Calculated properties

Calculations on the reaction HI* → H* + I* on Rh(111) precovered with 1.9 (MeCp) per nm² (1.57 nm² cell) with harmonic transition-state theory on optB88-vdW//rev-vdW-DF2 (remark: the same calculation in rev-vdW-DF2 missed its lab check on clean surfaces' barriers; a bond is so stretched that an adsorbate may be little more than its pieces; includes a transfer of charge that depends on the cell, and is probably overstated; the saddle is mainly another motion than the bond's breaking) yield a log10(k$_{1}$/s⁻¹), forward step, T = 200 °C of 10.9, a log10(k$_{1}$/s⁻¹), forward step, T = 300 °C of 11.2 and a log10(k$_{1}$/s⁻¹), forward step, T = 400 °C of 11.4. Calculations on the S–Al complex ($\mathrm{S_{Ge}}$–$\mathrm{Al_{Ge}}$) in Ge-I (at the measured lattice, charge 0, spin 1/2, about C3v symmetry, nucleus: Ge with 4 Ge at 2.45 Å, 6.1 Å from the atom with the most spin, mean of 6 alike) with PBEsol on HSE06 geometries (remark: the cell is far too small for this state; sensitive to the k-mesh; the isotropic part lacks core polarization) yield a ⁷³Ge Fermi contact hyperfine interaction of -16.3 MHz and an anisotropic ⁷³Ge hyperfine coupling constant b (A∥ = a + 2b) of -0.34 MHz. With r2SCAN+rVV10, we obtain for a single silicon atom on the (111) face of platinum (remark: the program warned about an electronic state) a nearest-neighbour distance to Pt at the saddle point for the most facile hop of 2.26 Å, a vertical distance above the clean surface's outermost atom at the saddle of the minimum-barrier hop of 1.71 Å, a net atomic charge from Bader analysis at the saddle of the easiest hop of 1.21 e and a size of the adatom's Hirshfeld spin moment at the activated state of the easiest hop of 0.00 μB. Calculations on Te on O's site in bixbyite In2O3 (Ia-3) (net spin 1 μB at charge +1 and 0 μB at charge 0) with r2SCAN + one-dimensional multiphonon theory with HSE06 coupling (remark: one charge is never the lowest (negative U); the host also self-traps holes; depends on where the coupling is taken; such values missed their lab check badly, and real capture can be far faster) yield a direct MPE hole capture cross section at room temperature (initial charge 0) of 5.2e-17 cm². Calculations on polar orthorhombic (Pca21) Hf0.5Zr0.5O2 with Se on 6.25% of the anion sites (stress-free, one quasi-random Hf16Zr16O60Se4 cell) with r2SCAN+rVV10 yield a unit-cell volume per cation site of 34.98 Å^3 and a mean anion polar displacement (fluorite reference) of 0.382 Å. Calculations on an O atom (bonded to 2 In and 2 Ga at 1.93 to 2.25 Å) in amorphous InGaO_x (In/Ga = 1/2) (defect-free, quenched sample 4) with r2SCAN with semicore states (remark: such values missed their lab check; a learned potential made the glass) yield a nuclear quadrupole coupling constant C_Q of ¹⁷O of -3.50 MHz. With ωB97M-V//ωB97X-D3(BJ), we obtain for the gas-phase ligand exchange PtCl2(CO)2 + Al(C2H5)3 → Pt(C2H5)Cl(CO)2 + Al(C2H5)2Cl (remark: not checked against measurements) a 298 K reaction enthalpy of -124.2 kJ mol⁻¹, a ΔG$_{rxn}$ (100 °C, 1 bar) of -126.8 kJ mol⁻¹, a ΔG$_{rxn}$ (200 °C, 1 bar) of -127.5 kJ mol⁻¹, a ΔG$_{rxn}$ (300 °C, 1 bar) of -128.2 kJ mol⁻¹ and a ΔG$_{rxn}$ (400 °C, 1 bar) of -128.9 kJ mol⁻¹. Calculations on the band of the O-H stretch of weakly hydrogen-bonded OH bonded to Si (2 modes per cell) at the reacting site before the step Zn-O-H* + HfCl4 → Zn-O-HfCl3* + HCl (earlier: ZnMe2 binds at O-H and loses Me as CH4, then H2O replaces the grafted group's Me with OH, releasing CH4) on OH-terminated α-cristobalite SiO$_{2}$(101) with 4.9 single Si-OH groups per nm² (1.6 nm² cell) with PBEsol yield a mean length of the bonds involved in the stretch of 0.986 Å. With HSE06 (relaxed in HSE06), we obtain for F occupying the oxygen site in amorphous 1:3:2 In-Ga-Zn oxide (at an O site originally bonded to Ga at 1.84 Å, Ga at 1.85 Å, Zn at 1.99 Å) (remark: a learned potential made the glass; not checked against measurements; one site in one model; it settled at another place or with other bonds) a Fermi level, counted upwards from the conduction band minimum, at which the ion takes two electrons and parts into a neutral O vacancy and a distant ion (charge +1) of 0.29 eV. With r2SCAN, we obtain for Sb_i in amorphous Pd$_{80}$Si$_{20}$ (relaxed from the largest voids, mean over sites) (remark: a learned potential made the glass) a Q$_{B}$(Sb), relaxed site of 0.66 e, a Bader volume of Sb at rest of 17.0 Å^3, a local magnetic moment of Sb in the relaxed position of 0 μB and a nearest-neighbor distance of Sb in the relaxed structure of 2.60 Å. With r2SCAN, we obtain for Zr (P63/mmc) (in shear on (0001) along [1-100], other stresses relaxed) an interatomic distance of the Zr-Zr neighbours stretched most by the load at 0% strain in shear of 3.186 Å, an interatomic distance of the Zr-Zr neighbours stretched most by the load at 1.4% strain in shear of 3.207 Å, an interatomic distance of the Zr-Zr neighbours stretched most by the load at 3.5% strain in shear of 3.241 Å, an interatomic distance of the Zr-Zr neighbours stretched most by the load at 7% strain in shear of 3.300 Å, an interatomic distance of the Zr-Zr neighbours stretched most by the load at 10.5% strain in shear of 3.376 Å and an interatomic distance of the Zr-Zr neighbours stretched most by the load at 14% strain in shear of 3.460 Å. Calculations on a single Mn adatom on Cu(100) under 3% of biaxial tension with r2SCAN+rVV10 yield a nearest-neighbor Cu distance at the lowest-energy site of 2.50 Å, a Δz from the clean surface's topmost atom, at the most stable binding site of 1.68 Å, a Bader charge at the lowest-energy site of 0.53 e and an abs(m$_{s}$) of the adatom from Hirshfeld partitioning, lowest-energy adsorption site of 4.74 μB. With HSE06 on r2SCAN geometries, we obtain for an O atom (bonded to 1 In and 3 Zn; 3.47 Å from the defect) at interstitial H (charge +1; as a hydroxyl; nearest metals Zn at 2.4 Å, Zn at 2.4 Å, Zn at 2.5 Å, Zn at 2.6 Å and Zn at 2.7 Å) in amorphous InZnO_x (In/Zn = 1/5) (remark: such values missed their lab check; a learned potential made the glass; includes a lasting rearrangement of the glass) a nuclear quadrupole coupling constant C_Q of ¹⁷O of -3.20 MHz. Calculations on the Zn–Si complex ($\mathrm{Zn_{Al}}$–$\mathrm{Si_{Al}}$) in w-AlN (charge +1, spin 1/2, about C1 symmetry, nucleus: Al with 4 N at 1.86 to 1.92 Å, 1.9 Å from the atom with the most spin) with r2SCAN on HSE06 geometries (remark: the isotropic part lacks core polarization) yield a ²⁷Al Fermi contact coupling A$_{iso}$ of -23.0 MHz and an axial part b of the aluminum-27 hyperfine interaction (A∥ = A$_{iso}$ + 2b) of 0.90 MHz. With ωB97X-D3(BJ), we obtain for gaseous WOCl4(thf)⁺ (doublet, cation of: tetrachlorooxo(tetrahydrofuran)tungsten) a minimum Cl-W-O angle of 82 deg, a widest Cl–W–O angle of 171 deg and an O–W–O valence angle of 88 deg. Calculations on an O atom (bonded to 1 H at 1.00 Å and 2 Ga at 1.80 to 2.00 Å; bonded to the added H; 2.4 Å into the amorphous InGaZnO4 from the interface) at an O vacancy with added 2 H (charge +4; 1.9 Å into the amorphous InGaZnO4 from the interface) in a stack of a-Al$_{2}$O$_{3}$-coated a-InGaZnO$_{4}$ with HSE06 (remark: one small model of the interface; includes a wider rearrangement of the stack; atoms move off their sites; the passivant doesn't stay bonded at the defect) yield a net charge on O from ground-state IAO population analysis of -0.72 e.